DFT results

Formula, Symmetry, Functional, Result
C8H8BF2LiN2O4, P21/m, r2SCAN+rVV10, energy above the convex hull 227 meV/atom; E_coh per atom 5.07 eV atom⁻¹; density 1.61 g/cc
Cs2Pt(NO3)5, P3_221, r2SCAN, energy above the convex hull 2 meV/atom; E_coh per atom 3.82 eV atom⁻¹; density 3.48 g/cc; formation energy with SOC -0.617 eV atom⁻¹
NiSi3P4, I-42m, r2SCAN, energy above the convex hull 0.0 meV/atom; E_coh per atom 4.32 eV atom⁻¹; density 3.20 g/cc
keutschite (AgCu2AsS4), -, r2SCAN, energy above the convex hull 21 meV/atom; E_coh per atom 3.41 eV atom⁻¹; density 4.68 g/cc